* cubic ZrCu$_5$ (F$\bar{4}$3m, no. 216), (111)-oriented surface: r2SCAN E$_{surf}$ 1.75 J/m²